Computed values

- MgPt2Zn2Ga2 (space group R-3m), Ni substituting for Pt, 1 in 8: HSE06 hybrid DFT average DOS within approximately ±0.4 eV of the Fermi level 0.217 states/eV per atom
- CoNi3GeSi3 (space group R3, rhombohedral), Al at the Ge position, 1 in 4: HSE06 hybrid DFT average DOS within approximately ±0.4 eV of the Fermi level 0.201 states/eV per atom
- γ2-Mn5Al8 (space group R3m, rhombohedral), W at the Mn position (next to 7 Al and 5 Mn), 1 in 10: DFT (PBEsol) average DOS within approximately ±0.4 eV of the Fermi level 0.670 states/eV per atom, spin polarisation near the Fermi level -3.76 %, total spin magnetic moment of the cell 0.991 μB, maximum local spin moment 0.897 μB
- LuPt2Si2 (space group P4/nmm, tetragonal), Y at the Lu position, 1 in 8: DFT (PBEsol) average DOS within approximately ±0.4 eV of the Fermi level 0.440 states/eV per atom
- cubic Laves phase NpNi2, Fe at the Ni position, 25% Fe: DFT-LDA (remark: doubtful) average DOS within approximately ±0.4 eV of the Fermi level 1.941 states/eV per atom, spin polarisation near the Fermi level 31.59 %, total spin magnetic moment of the cell 4.728 μB, maximum local spin moment 2.166 μB
- WAl5 (space group P6_322, hexagonal), Fe at the W position, 1 in 6: r2SCAN+rVV10 average DOS within approximately ±0.4 eV of the Fermi level 0.228 states/eV per atom
- Co5Ag3 (space group P1, triclinic), Cd at the Ag position (next to 6 Ag and 6 Co), 1 in 12: HSE06 hybrid DFT (remark: doubtful: the cells may be in different spin or electronic states, so their differences needn't come from the stated change) average DOS within approximately ±0.4 eV of the Fermi level 0.265 states/eV per atom, spin polarisation near the Fermi level -17.67 %, total spin magnetic moment of the cell 39.75 μB, maximum local spin moment 2.226 μB
- SrTa3O6 (space group R3m, rhombohedral): vdW-DF-C09 average DOS within approximately ±0.4 eV of the Fermi level 0.411 states/eV per atom
- Y2Ni4CuAs3 (space group P-4m2), neutral Y interstitial, 30-atom cell: DFT-LDA average DOS within approximately ±0.4 eV of the Fermi level 0.507 states/eV per atom
- TiTaC2 (space group P4mm, tetragonal), Zr at the Ta position (site 3 of 3), 1 in 12: mBEEF average DOS within approximately ±0.4 eV of the Fermi level 0.269 states/eV per atom
- CuInSnSe4 (space group Imma, orthorhombic): optB88-vdW average DOS within approximately ±0.4 eV of the Fermi level 0.328 states/eV per atom
- Y2PtNi3Si4 (space group P-4m2, tetragonal), neutral Y vacancy, 30-atom cell: r2SCAN+SOC average DOS within approximately ±0.4 eV of the Fermi level 0.464 states/eV per atom
- YPd5Te (space group P4/mmm, tetragonal), La at the Y position, 1 in 4: DFT-LDA average DOS within approximately ±0.4 eV of the Fermi level 0.371 states/eV per atom
- FeRh2Se4 (space group P-1), Cu substituting for Fe, 1 in 4: MS-PBEl average DOS within approximately ±0.4 eV of the Fermi level 0.353 states/eV per atom, spin polarisation near the Fermi level 6.73 %, total spin magnetic moment of the cell 1.352 μB, maximum local spin moment 1.577 μB
- Zr6SnBi2 (space group P31m, trigonal), neutral Zr vacancy (11-fold site), 27-atom cell: DFT (PBEsol) average DOS within approximately ±0.4 eV of the Fermi level 0.613 states/eV per atom
- Ba5InAl5 (space group P-6m2, hexagonal), neutral C interstitial, 33-atom cell: DFT-LDA average DOS within approximately ±0.4 eV of the Fermi level 0.661 states/eV per atom
- Sr3TiRuO7 (space group I4mm, tetragonal), neutral Sr vacancy (site 1 of 3), 48-atom cell: DFT (PBEsol) (remark: doubtful) average DOS within approximately ±0.4 eV of the Fermi level 0.288 states/eV per atom, maximum local spin moment 0.923 μB
- TiNb3Co7Cu (space group Cm, monoclinic): DFT (PBEsol) average DOS within approximately ±0.4 eV of the Fermi level 1.416 states/eV per atom
- VRu4Ge3 (space group I4/mmm): r2SCAN+rVV10 average DOS within approximately ±0.4 eV of the Fermi level 0.365 states/eV per atom, spin polarisation near the Fermi level 56.07 %, maximum local spin moment 0.940 μB
- Y9In3N2 (space group P-3m1), Cl substituting for N, 1 in 4: DFT (PBEsol) average DOS within approximately ±0.4 eV of the Fermi level 0.702 states/eV per atom
- ZrNbSb (space group Pnma, orthorhombic): r2SCAN meta-GGA average DOS within approximately ±0.4 eV of the Fermi level 0.456 states/eV per atom
- FeRh5Pt4 (space group P4/mmm, tetragonal), Ni at the Pt position (site 2 of 2), 12.5% Ni: GAM (remark: not the ground state) average DOS within approximately ±0.4 eV of the Fermi level 1.303 states/eV per atom, spin polarisation near the Fermi level -20.86 %, total spin magnetic moment of the cell 21.39 μB, maximum local spin moment 3.232 μB
- Ta2W4PS9Se2 (space group P1, triclinic), middle pair: rVV10 average DOS within approximately ±0.4 eV of the Fermi level 0.445 states/eV per atom, defect pairing energy (negative when pairing is favourable) 0.003 eV
- Ba3SrCa2Pd3Ag3 (space group C2): DFT-LDA average DOS within approximately ±0.4 eV of the Fermi level 0.507 states/eV per atom